DFT results

According to DFT-HSE06, the (100) surface of Cs2NiCl5 (I4mm) (10.8 Å film) has an avg. NN distance rNN of 2.560 angstrom, a separation of the film's two opposite outermost atomic planes of 10.33 angstrom and a shortest interatomic distance d_min of 2.198 angstrom. According to DFT-r2SCAN, the (100) surface of TiTaMn (I4mm) (10.6 Å thin film) has an avg. NN distance rNN of 2.584 angstrom, a separation of the film's two opposite outermost atomic planes of 9.578 angstrom and a shortest interatomic distance d_min of 2.485 angstrom. According to DFT-r2SCAN, the (100) surface of MgSc2Au2 (P4/mbm) (11.5 Å film) has an avg. NN distance rNN of 2.775 angstrom, a separation of the film's two opposite outermost atomic planes of 9.903 angstrom and a shortest interatomic distance d_min of 2.728 angstrom. At the DFT-PBEsol level, the (110) surface of La2Ni (C2/m) (3.5 Å thin film) shows an avg. NN distance rNN of 2.554 angstrom, a separation of the film's two opposite outermost atomic planes of 3.337 angstrom and a shortest interatomic distance d_min of 2.504 angstrom. According to DFT-r2SCAN, the (001) surface of Ta6Cr5Mn (Immm) (19.4 Å thin film) has an avg. NN distance rNN of 2.633 angstrom, a separation of the film's two opposite outermost atomic planes of 17.30 angstrom and a shortest interatomic distance d_min of 2.594 angstrom. At the DFT-PBEsol level, the (11-20) surface of Y2TeSe (P6_3/mmc) (4.1 Å thin film) shows an avg. NN distance rNN of 2.805 angstrom, a separation of the film's two opposite outermost atomic planes of 3.287 angstrom and a shortest interatomic distance d_min of 2.745 angstrom. According to DFT-HSE06, the (010) surface of MgHg2S3 (Imm2) (6.1 Å film) has an avg. NN distance rNN of 2.453 angstrom, a separation of the film's two opposite outermost atomic planes of 4.225 angstrom and a shortest interatomic distance d_min of 2.446 angstrom. According to DFT-r2SCAN, the (101) surface of Zr5AlPb2 (I4/mcm) (9.9 Å thin film) has an avg. NN distance rNN of 2.883 angstrom, a separation of the film's two opposite outermost atomic planes of 8.648 angstrom and a shortest interatomic distance d_min of 2.747 angstrom.